Calculated properties

HfVCl6 (hafnium vanadium chloride) in P-31c, #163 | r2SCAN+U+rVV10 | electric field gradient (EFG) Vzz at hafnium nuclei: 0.32 ×10²¹ V/m² | Hf quadrupolar asymmetry parameter ηQ: 0.00 | absolute value of eQV_zz/h at the hafnium nucleus: 26.2 MHz | max. NQR freq. (Hf): 5.61 MHz | electric field gradient (EFG) Vzz at vanadium nuclei: -0.26 ×10²¹ V/m² | V quadrupolar asymmetry parameter ηQ: 0.00
C12H4B2Br2Cl4 in C2/c, #15 | r2SCAN+rVV10 | electric field gradient (EFG) Vzz at boron nuclei: 3.58 ×10²¹ V/m² | B quadrupolar asymmetry parameter ηQ: 0.86 | absolute value of eQV_zz/h at the boron nucleus: 3.52 MHz | max. NQR freq. (B): 1.96 MHz | electric field gradient (EFG) Vzz at bromine nuclei: 39.2 ×10²¹ V/m² | Br quadrupolar asymmetry parameter ηQ: 0.60
BaNiP (barium nickel phosphide) in Cmce, #64 | r²SCAN | electric field gradient (EFG) Vzz at barium nuclei: -4.30 ×10²¹ V/m² | Ba quadrupolar asymmetry parameter ηQ: 0.77 | absolute value of eQV_zz/h at the barium nucleus: 24.5 MHz | max. NQR freq. (Ba): 13.4 MHz | electric field gradient (EFG) Vzz at nickel nuclei: -3.61 ×10²¹ V/m² | Ni quadrupolar asymmetry parameter ηQ: 0.26
Ca3In2Ge3 in Cmcm | r²SCAN | electric field gradient (EFG) Vzz at indium nuclei: 3.88 ×10²¹ V/m² | In quadrupolar asymmetry parameter ηQ: 0.57 | absolute value of eQV_zz/h at the indium nucleus: 72.4 MHz | max. NQR freq. (In): 11.7 MHz
LiBaPd2Ge2 (lithium barium palladium germanide) in P-3m1, #164 | r²SCAN | electric field gradient (EFG) Vzz at germanium nuclei: -2.83 ×10²¹ V/m² | Ge quadrupolar asymmetry parameter ηQ: 0.00 | absolute value of eQV_zz/h at the germanium nucleus: 13.4 MHz | max. NQR freq. (Ge): 2.23 MHz
Ca2MnAlO6 (calcium manganese aluminum oxide) in P2_1/c, #14 | r2SCAN+U | electric field gradient (EFG) Vzz at calcium nuclei: 1.54 ×10²¹ V/m² | Ca quadrupolar asymmetry parameter ηQ: 0.99 | absolute value of eQV_zz/h at the calcium nucleus: 1.52 MHz | max. NQR freq. (Ca): 0.292 MHz | electric field gradient (EFG) Vzz at manganese nuclei: 0.17 ×10²¹ V/m² | Mn quadrupolar asymmetry parameter ηQ: 0.91
intermetallic Ca2MgAg4Zn3 in P-4m2, #115 | r²SCAN | electric field gradient (EFG) Vzz at calcium nuclei: 1.15 ×10²¹ V/m² | Ca quadrupolar asymmetry parameter ηQ: 0.35 | absolute value of eQV_zz/h at the calcium nucleus: 1.14 MHz | max. NQR freq. (Ca): 0.241 MHz | electric field gradient (EFG) Vzz at magnesium nuclei: -0.29 ×10²¹ V/m² | Mg quadrupolar asymmetry parameter ηQ: 0.00
K3SbTe3 in P213 | r2SCAN+rVV10 | electric field gradient (EFG) Vzz at antimony nuclei: -18.9 ×10²¹ V/m² | Sb quadrupolar asymmetry parameter ηQ: 0.00 | absolute value of eQV_zz/h at the antimony nucleus: 248 MHz | max. NQR freq. (Sb): 74.3 MHz | electric field gradient (EFG) Vzz at tellurium nuclei: 55.5 ×10²¹ V/m² | Te quadrupolar asymmetry parameter ηQ: 0.11
Ca4P2Te in I-42d, #122 | r2SCAN+rVV10 | electric field gradient (EFG) Vzz at calcium nuclei: 1.11 ×10²¹ V/m² | Ca quadrupolar asymmetry parameter ηQ: 0.77 | absolute value of eQV_zz/h at the calcium nucleus: 1.09 MHz | max. NQR freq. (Ca): 0.220 MHz | electric field gradient (EFG) Vzz at phosphorus nuclei: 2.13 ×10²¹ V/m² | P quadrupolar asymmetry parameter ηQ: 0.97
intermetallic YIr2Ga2 in I4/mmm, #139 | r²SCAN | electric field gradient (EFG) Vzz at yttrium nuclei: -8.61 ×10²¹ V/m² | Y quadrupolar asymmetry parameter ηQ: 0.00 | electric field gradient (EFG) Vzz at gallium nuclei: 2.12 ×10²¹ V/m² | Ga quadrupolar asymmetry parameter ηQ: 0.00 | absolute value of eQV_zz/h at the gallium nucleus: 8.76 MHz | max. NQR freq. (Ga): 4.38 MHz
intermetallic Y3Al2Sn4 in C2/m, #12 | r²SCAN | electric field gradient (EFG) Vzz at aluminum nuclei: 1.77 ×10²¹ V/m² | Al quadrupolar asymmetry parameter ηQ: 0.65 | absolute value of eQV_zz/h at the aluminum nucleus: 6.28 MHz | max. NQR freq. (Al): 1.76 MHz
intermetallic MgAg3Zn in C2/c, #15 | r²SCAN | electric field gradient (EFG) Vzz at magnesium nuclei: 0.21 ×10²¹ V/m² | Mg quadrupolar asymmetry parameter ηQ: 0.33 | absolute value of eQV_zz/h at the magnesium nucleus: 0.990 MHz | max. NQR freq. (Mg): 0.291 MHz | electric field gradient (EFG) Vzz at zinc nuclei: 0.80 ×10²¹ V/m² | Zn quadrupolar asymmetry parameter ηQ: 0.39